First-principles data

compound, space group, case, theory, remark, lowest stable charge [e]
monoclinic Ga2O3, -, pair made of substitutional Zn on the Ga site and substitutional N on the O site, hybrid DFT (HSE06), shallow levels aren't counted, -2
monoclinic ZrO2, -, pair made of substitutional Hf on the Zr site and substitutional Ca on the Zr site, hybrid DFT (HSE06), shallow levels aren't counted, -2
quartz (SiO2), "P3_221, trigonal", pair made of Cu at an interstitial site and substitutional Zr on the Si site, hybrid DFT (HSE06), the host may rearrange around Zr_Si–Cu_i(-1); shallow levels aren't counted, -1
monoclinic HfO2, "P2_1/c, monoclinic", pair made of substitutional Sc on the Hf site and substitutional N on the O site, hybrid DFT (HSE06), shallow levels aren't counted, -2